DFT results

HISS predicts that O_i near the SiO2/Si0.5Ge0.5(001) interface, Si0.5Ge0.5 strained to Si (0.8 Å deep in Si0.5Ge0.5 from interface 2, bonded to 2 Si in the 0 charge state and to 2 Si in the -2 state) (remark: one site in one model; one charge is only metastable; its rebonding leaves an atom further out short of a bond; its depth differs with its charge; the same calculation in HSE06 missed its lab check) has a thermodynamic charge-state transition energy (-1/-2) from the valence band top of Si0.5Ge0.5 of 1.07 eV.
optB88-vdW//rev-vdW-DF2 predicts that RuH(PF3)* → Ru(PF3)* + H* on Al/Ru-terminated RuAl(110) (remark: this method puts whole depositions too far uphill; a ligand is bound by another atom than usual) has a reaction energy at infinite separation of the adsorbed species of 0.29 eV.
DFT (r2SCAN) predicts that the phosphorus-aluminum pair (P_Ge–Al_Ge) in quartz-type germanium dioxide (charge 0, C1 symmetry, local vibrational mode: the highest of 12, mainly a stretch of O-P) (remark: its lab check passed, but had no case like this) has a ¹⁶O → ¹⁸O isotope shift of the harmonic frequency for an O atom 1.50 Å from the defect P atom of -38.0 1/cm.
hybrid DFT (HSE06) predicts that the iron-fluorine pair (Fe_Ga–F_O) in monoclinic gallium oxide (charge +1, spin 5/2, on the O site with 3 Ga at a mean 1.91 Å and the Ga site with 6 O at a mean 2.00 Å, about C1 symmetry, nucleus: O with 3 Ga at 1.87 to 2.14 Å and 1 Fe at 2.02 Å, 2.02 Å from the atom with the most spin) has a ¹⁷O HFC principal value Aii (lowest in magnitude) of -7.09 MHz, a ¹⁷O HFC principal value Aii (second largest in magnitude) of -7.71 MHz, a ¹⁷O HFC principal value Aii (greatest in magnitude) of -15.9 MHz and a core contribution to the ¹⁷O Fermi contact term of 2.52 MHz.